First-principles data

clean InN(11-20), reaction GeH4(g) → GeH3* + H* (dissociative adsorption; GeH3 goes to the N atom and H to the In atom) at two bonded surface atoms (bare In and bare N), 1.40 nm² cell by r2SCAN+rVV10 → d(Ge–N) at the TS (bond formed) 2.05 Å, d(H–In) at the TS (bond formed) 2.12 Å, TS bond length of the Ge–H bond that is cleaved 1.71 Å, lower bound on the TS imaginary frequency 227 cm⁻¹